DFT (PBEsol) gives IrO2 in P42/mnm a D(E) averaged from about 0.2 eV below to about 0.2 eV above EF of 0.480 states/eV per atom.
DFT-LDA predicts that the (110) surface of BeCo2Si in Fm-3m (5.6 Å film) has a D(E) averaged from about 0.2 eV below to about 0.2 eV above EF of 0.748 states/eV per atom.
rev-vdW-DF2 gives the (110) surface of Zr4TaC5 in I4/mmm (6.9 Å film) a D(E) averaged from about 0.2 eV below to about 0.2 eV above EF of 0.161 states/eV per atom.
DFT (PBEsol) predicts that the HfWN₂(112̄0) surface in P6̄m2 (8.7 Å thick layer) has a D(E) averaged from about 0.2 eV below to about 0.2 eV above EF of 0.447 states/eV per atom.
DFT-LDA gives the TiGeSi(110) surface in F222 (4.2 Å thick layer) a D(E) averaged from about 0.2 eV below to about 0.2 eV above EF of 0.512 states/eV per atom.
PW91 gives the (100) surface of VMnC in I-4m2 (3.9 Å film) (remark: doubtful) a D(E) averaged from about 0.2 eV below to about 0.2 eV above EF of 1.115 states/eV per atom.
PBE+D3(BJ) gives a two-dimensional structure of NbWO₄ in Cm (2-layer) a D(E) averaged from about 0.2 eV below to about 0.2 eV above EF of 0.338 states/eV per atom.
DFT-LDA gives AuInTe₂ in P3m1 a D(E) averaged from about 0.2 eV below to about 0.2 eV above EF of 0.228 states/eV per atom.
DFT (PBEsol) gives the PdPb₂(101) surface in I4/mcm (9.1 Å thick layer) a D(E) averaged from about 0.2 eV below to about 0.2 eV above EF of 0.590 states/eV per atom.
DFT (PBEsol) gives Sn₂GeSi in R3m a D(E) averaged from about 0.2 eV below to about 0.2 eV above EF of 0.194 states/eV per atom.
DFT-LDA gives platinum a D(E) averaged from about 0.2 eV below to about 0.2 eV above EF of 1.716 states/eV per atom and a ⟨vF⟩ of 4.485 10⁵ m/s.
DFT (r2SCAN) predicts that the HfNbAl₆(010) surface in C2/m (5.8 Å thick layer) has a D(E) averaged from about 0.2 eV below to about 0.2 eV above EF of 0.663 states/eV per atom.
DFT (PBE) predicts that Ti₂CN in C2/m has a D(E) averaged from about 0.2 eV below to about 0.2 eV above EF of 0.318 states/eV per atom.
DFT (PBEsol) gives IrRh₅ in C2/m a D(E) averaged from about 0.2 eV below to about 0.2 eV above EF of 1.298 states/eV per atom.
DFT (PBEsol) gives a (0001) film of Ag (about 7 Å thick, with Au for the outermost Ag) a D(E) averaged from about 0.2 eV below to about 0.2 eV above EF of 0.304 states/eV per atom.
DFT (r2SCAN) gives the WCr₂P₃(112̄0) surface in P6̄m2 (9.3 Å thick layer) (remark: doubtful) a D(E) averaged from about 0.2 eV below to about 0.2 eV above EF of 0.865 states/eV per atom.
DFT-LDA predicts that the molybdenum(110) surface (19.8 Å thick layer) has a D(E) averaged from about 0.2 eV below to about 0.2 eV above EF of 0.763 states/eV per atom.
DFT (PBE) predicts that the TiPdSi₂(010) surface in P2₁/m (7.1 Å thick layer) has a D(E) averaged from about 0.2 eV below to about 0.2 eV above EF of 0.644 states/eV per atom.
r²SCAN+rVV10 predicts that a (001) thin film of AuNiSn (roughly 12 Å in thickness, outermost Sn sites occupied by In) (remark: doubtful) has a D(E) averaged from about 0.2 eV below to about 0.2 eV above EF of 0.661 states/eV per atom.
DFT (r2SCAN) gives the (010) surface of HfTiMo2C4 in C2/m (6.2 Å film) a D(E) averaged from about 0.2 eV below to about 0.2 eV above EF of 0.509 states/eV per atom.
r²SCAN+SOC predicts that Cu₃Sn in P6₃/mmc (remark: doubtful) has a D(E) averaged from about 0.2 eV below to about 0.2 eV above EF of 0.281 states/eV per atom.
DFT (PBEsol) gives ZrTiSi2 in Pmn21 a D(E) averaged from about 0.2 eV below to about 0.2 eV above EF of 0.291 states/eV per atom, a Voigt–Reuss–Hill shear modulus of 101.9 GPa and a polycrystalline Young's modulus (Hill) of 250.2 GPa.
WC predicts that a (001) thin film of elemental iron (slab thickness of about 13 Å) has a D(E) averaged from about 0.2 eV below to about 0.2 eV above EF of 1.091 states/eV per atom, a spin polarization near the Fermi level of -5.71 % and a maximum site-projected spin moment of 3.093 μB.
DFT (PBE) predicts that the Hf₂Ag(100) surface in I4/mmm (4.8 Å thick layer) has a D(E) averaged from about 0.2 eV below to about 0.2 eV above EF of 1.246 states/eV per atom.
PW91 predicts that the PtNiSi₂(100) surface in Pmn2₁ (7.0 Å thick layer) has a D(E) averaged from about 0.2 eV below to about 0.2 eV above EF of 0.436 states/eV per atom.
DFT (r2SCAN) predicts that α-titanium(II) oxide has a D(E) averaged from about 0.2 eV below to about 0.2 eV above EF of 0.356 states/eV per atom.
DFT (r2SCAN) predicts that TiNbO₄ in Imm2 has a D(E) averaged from about 0.2 eV below to about 0.2 eV above EF of 0.568 states/eV per atom.
DFT (PBEsol) predicts that a (001) film of VPt2 (about 13 Å thick) has a D(E) averaged from about 0.2 eV below to about 0.2 eV above EF of 1.149 states/eV per atom.
DFT (PBEsol) gives a (100) thin film of SrAl₄ (slab thickness of about 9 Å) (remark: doubtful) a D(E) averaged from about 0.2 eV below to about 0.2 eV above EF of 0.411 states/eV per atom.
DFT (PBE) predicts that the WCrSi₄(100) surface in C2/m (3.8 Å thick layer) (remark: doubtful) has a D(E) averaged from about 0.2 eV below to about 0.2 eV above EF of 1.294 states/eV per atom.
rev-vdW-DF2 predicts that a two-dimensional structure of CdI2-type iron diiodide (3-layer) (remark: not the ground state) has a D(E) averaged from about 0.2 eV below to about 0.2 eV above EF of 1.104 states/eV per atom, a spin polarization near the Fermi level of -96.73 % and a maximum site-projected spin moment of 3.361 μB.
DFT (r2SCAN) predicts that NbTi in Cmmm has a D(E) averaged from about 0.2 eV below to about 0.2 eV above EF of 1.533 states/eV per atom and a ⟨vF⟩ of 3.802 10⁵ m/s.